Simulation summary

With hybrid DFT (HSE06), we obtain for Sn3Ge3S3Te2Se (Cm, no. 8) (remark: doubtful: it includes the strain energy of another functional's geometry) a ΔH_mix relative to SnGeSTe (R3m) and SnGeSSe (R3m) of 0.163 meV per atom.